Simulation summary

With HSE06, we obtain for HfRu$_3$B in No. 221 a DOS within ~0.2 eV of E$_F$ of 0.260 states/eV per atom, a Hill-averaged shear modulus G$_H$ of 175.0 GPa, a Hill-averaged Young's modulus of 431.8 GPa, a C$_{11}$ of 553.8 GPa, a C$_{12}$ of 128.7 GPa and a C$_{44}$ of 153.6 GPa.
Calculations on AgGaTe2 in R3m with r2SCAN+SOC yield a DOS within ~0.2 eV of E$_F$ of 0.189 states/eV per atom and an average band velocity magnitude at E$_F$ of 2.956 10⁵ m/s.